[EAM (force field)] orthorhombic MoW2Ta (Immm): frequency of the lowest Γ-point optical mode (negative values denote imaginary frequencies) = 119.5 cm-1